Calculated properties

HSE06 predicts that the point defect Ti<sub>Ga</sub> in GaN (charge 0, spin 1/2, about Cs symmetry, nucleus: Ga with 4 N at 1.94 to 1.96 Å, 3.23 Å from the atom with the most spin, mean of 2 alike) (remark: the isotropic part lacks core polarization) has an isotropic hf interaction constant a of ⁶⁹Ga of 43.5 MHz and a Ga-69 dipolar hyperfine constant A<sub>dip</sub> (A∥ = A<sub>iso</sub> + 2A_dip) of 2.12 MHz. r²SCAN on HSE06 geometries predicts that Cr on Ga's site in InGaZnO4 (P2/m) (Ga and Zn ordered in rows, charge 0, spin 3/2, about Cs symmetry, nucleus: Ga with 5 O at 1.86 to 2.20 Å, 3.36 Å from the atom with the most spin, mean of 2 alike) (remark: the isotropic part lacks core polarization; in a test radical the isotropic part was over 25% off the all-electron value) has an isotropic hf interaction constant a of ⁶⁹Ga of 34.0 MHz and a Ga-69 dipolar hyperfine constant A<sub>dip</sub> (A∥ = A<sub>iso</sub> + 2A_dip) of 0.99 MHz. DD-PBE0 on HSE06 geometries gives the point defect Cr<sub>Ga</sub> in β-Ga<sub>2</sub>O<sub>3</sub> (charge +2, spin 1/2, on the Ga site with 4 O at a mean 1.84 Å, about Cs symmetry, nucleus: Ga with 6 O at 1.91 to 2.14 Å, 3.4 Å from the atom with the most spin, mean of 2 alike) (remark: the isotropic part lacks core polarization) an isotropic hf interaction constant a of ⁶⁹Ga of 8.92 MHz and a Ga-69 dipolar hyperfine constant A<sub>dip</sub> (A∥ = A<sub>iso</sub> + 2A_dip) of 0.45 MHz. HSE06 gives the point defect O<sub>P</sub> in GaP (charge 0, spin 1/2, about C3v symmetry, nucleus: Ga with 3 P at 2.36 Å, with the most spin) (remark: the isotropic part lacks core polarization) an isotropic hf interaction constant a of ⁶⁹Ga of 1662 MHz and a Ga-69 dipolar hyperfine constant A<sub>dip</sub> (A∥ = A<sub>iso</sub> + 2A_dip) of 80.9 MHz. HSE06 gives the Vac<sub>Zn</sub>-Ga<sub>Zn</sub> associate in ZnO (charge +1, spin 1, about Cs symmetry, nucleus: Ga with 4 O at 1.81 to 1.90 Å, part of the defect, 4.77 Å from the atom with the most spin) (remark: the isotropic part lacks core polarization) an isotropic hf interaction constant a of ⁶⁹Ga of -1.35 MHz and a Ga-69 dipolar hyperfine constant A<sub>dip</sub> (A∥ = A<sub>iso</sub> + 2A_dip) of 0.14 MHz. HSE06 gives the H<sub>i</sub>-Vac<sub>As</sub> associate in GaAs (charge -1, spin 1/2, about C1 symmetry, nucleus: Ga with 3 As at 2.48 to 2.50 Å and 1 H at 2.56 Å, with the most spin) (remark: this charge is never the stable one; the isotropic part lacks core polarization) an isotropic hf interaction constant a of ⁶⁹Ga of 2285 MHz and a Ga-69 dipolar hyperfine constant A<sub>dip</sub> (A∥ = A<sub>iso</sub> + 2A_dip) of 69.5 MHz.